Simulation summary

[PBE+D3(BJ)] Ga4TeSe3 (P3m1), Sb substituting for Se (site 6 of 6), 1 in 18: lattice parameter a = 3.886 Å, c-axis lattice parameter = 31.85 Å, doped-site bond distance d_avg, averaged over the 3 nearest neighbours = 2.601 Å, lattice volume change on a per-atom basis = 0.286 %
[PBE] MgCu2O3 (Pmmn), (100) surface, 4.1 Å film (remark: doubtful): maximum site-projected spin moment = 0.409 Bohr magnetons